The reaction Si-H* + BCl3 → Si-BCl2* + HCl (ligand exchange on a hydrogen-ended surface) on Si(111):H (one H per top-layer Si) (simulation cell of area 1.15 nm²) was studied in transition-state theory on HSE06-D3(BJ)//r2SCAN+rVV10 with a CCSD(T) cluster correction (remark: not checked against measurements), where its log10 of the rate constant (s⁻¹) for reaction from the adsorbed state at 300 °C equals -3.5 and its log10 of the rate constant (s⁻¹) for reaction from the adsorbed state at 400 °C equals -1.1.
Within transition-state theory on rev-vdW-DF2//r2SCAN+rVV10, the reaction O-H* + HfCl4 → O-HfCl3* + HCl (first ligand exchange) on dried amorphous SiO2, with strained, exposed Si and 1.4 free OH per nm² (surface supercell of 1.45 nm²) (remark: r2SCAN+rVV10 missed its lab check on barriers; a higher saddle may lie on the way; a lower path may exist; one patch of a glass that a learned potential made) is found to have a log10 of the rate constant in s⁻¹ from the adsorbed state at 400 °C of 7.8.